{"compound": "Mg₄SSe₂Te", "space_group": "P-4m2", "method": "r2SCAN+rVV10", "electron density of states mass [m_e]": 0.24, "effective density of conduction states at 300 K [per cm³]": 2.9e+18, "distance to the next conduction band [eV]": 0.46, "hole mass [m_e]": 0.74, "hole density of states mass [m_e]": 3.9, "effective density of valence states at 300 K [per cm³]": 1.9e+20}
{"compound": "K2Sc2HfS6", "space_group": "C2/m", "method": "r2SCAN meta-GGA", "electron density of states mass [m_e]": 2.0, "effective density of conduction states at 300 K [per cm³]": 6.9e+19, "distance to the next conduction band [eV]": 0.25, "hole mass [m_e]": 0.70, "hole density of states mass [m_e]": 2.0, "effective density of valence states at 300 K [per cm³]": 7.2e+19}
{"compound": "PdSi₆₄", "space_group": "R-3m", "method": "r2SCAN meta-GGA", "electron density of states mass [m_e]": 1.3, "effective density of conduction states at 300 K [per cm³]": 3.5e+19, "distance to the next conduction band [eV]": 0.03, "hole mass [m_e]": 0.32, "hole density of states mass [m_e]": 1.0, "effective density of valence states at 300 K [per cm³]": 2.6e+19}
{"compound": "FrHMnO₁₀P₃", "space_group": "C2", "method": "r2SCAN+U", "electron density of states mass [m_e]": 1.6, "effective density of conduction states at 300 K [per cm³]": 5e+19, "distance to the next conduction band of its spin [eV]": 2.70, "hole mass [m_e]": 5.1, "hole density of states mass [m_e]": 4.5, "effective density of valence states at 300 K [per cm³]": 2.4e+20}
{"compound": "BO₃Pu", "space_group": "P2₁/m", "method": "r2SCAN meta-GGA", "electron density of states mass [m_e]": 3.7, "effective density of conduction states at 300 K [per cm³]": 1.8e+20, "distance to the next conduction band of its spin [eV]": 0.27, "distance to the conduction bottom of the other spin [eV]": 1.36, "hole mass [m_e]": 20, "hole density of states mass [m_e]": 18}
{"compound": "Yb6NpO12", "space_group": "R-3", "method": "r2SCAN meta-GGA", "electron density of states mass [m_e]": 8.0, "effective density of conduction states at 300 K [per cm³]": 5.7e+20, "distance to the next conduction band of its spin [eV]": 0.03, "distance to the conduction bottom of the other spin [eV]": 1.25, "hole mass [m_e]": 9.9, "hole density of states mass [m_e]": 12}
{"compound": "Cl₅GaNa₄", "space_group": "C2/m", "method": "r2SCAN meta-GGA", "electron density of states mass [m_e]": 3.4, "effective density of conduction states at 300 K [per cm³]": 1.5e+20, "distance to the next conduction band [eV]": 0.87, "hole mass [m_e]": 3.3, "hole density of states mass [m_e]": 4.8, "effective density of valence states at 300 K [per cm³]": 2.7e+20}
{"compound": "Na4InSbO6", "space_group": "C2", "method": "r2SCAN meta-GGA", "electron density of states mass [m_e]": 0.36, "effective density of conduction states at 300 K [per cm³]": 5.4e+18, "distance to the next conduction band [eV]": 3.78, "hole mass [m_e]": 12, "hole density of states mass [m_e]": 23, "effective density of valence states at 300 K [per cm³]": 2.7e+21}
{"compound": "KLiHgSe2", "space_group": "C2/m", "method": "r2SCAN+rVV10", "electron density of states mass [m_e]": 0.21, "effective density of conduction states at 300 K [per cm³]": 2.4e+18, "distance to the next conduction band [eV]": 1.26, "hole mass [m_e]": 1.2, "hole density of states mass [m_e]": 2.4, "effective density of valence states at 300 K [per cm³]": 9.6e+19}
{"compound": "Ba2ScOsO6", "space_group": "Fm-3m", "method": "r2SCAN meta-GGA", "electron density of states mass [m_e]": 1.5, "effective density of conduction states at 300 K [per cm³]": 4.7e+19, "distance to the next conduction band of its spin [eV]": 0.70, "hole mass [m_e]": 2.0, "hole density of states mass [m_e]": 3.2, "effective density of valence states at 300 K [per cm³]": 1.4e+20}
{"compound": "Nd₆O₁₂W", "space_group": "R-3", "method": "r2SCAN meta-GGA", "electron density of states mass [m_e]": 14, "effective density of conduction states at 300 K [per cm³]": 1.3e+21, "distance to the next conduction band [eV]": 0.05, "hole mass [m_e]": 3.6, "hole density of states mass [m_e]": 11, "effective density of valence states at 300 K [per cm³]": 9.1e+20}
{"compound": "AsKO₅V", "space_group": "Pna2₁", "method": "r2SCAN+U", "electron density of states mass [m_e]": 5.0, "effective density of conduction states at 300 K [per cm³]": 2.8e+20, "distance to the next conduction band of its spin [eV]": 0.00, "distance to the conduction bottom of the other spin [eV]": 0.80, "hole mass [m_e]": 17, "hole density of states mass [m_e]": 6.1}